Formula	Symmetry	Case	Theory	E_surf [J m⁻²]
ZnAg3Y4 (110)	P4/mmm, #123	film 10.1 angstroms in thickness	PET-OMat-S (machine-learned potential)	0.87
CuAuNi2 (110)	P4mm, #99	film 5.7 angstroms in thickness	EAM (force field)	1.43